Computed values

Crystal; System; Functional; Remark; Electric quadrupole coupling constant C_Q of the O-17 nucleus [MHz]
a-InGaZnO₄; "O atom (bonded to 3 In; 2.97 Å from the defect) at an O vacancy holding two H (charge +2; as one H on metal and a hydroxyl; the missing O was bonded to 2 Ga and 1 Zn; nearest metals Ga at 2.0 Å, Zn at 2.1 Å, Ga at 2.5 Å, Ga at 3.1 Å and In at 3.4 Å)"; HSE06 on r2SCAN geometries; "such values missed their lab check; a learned potential made the glass"; 5.68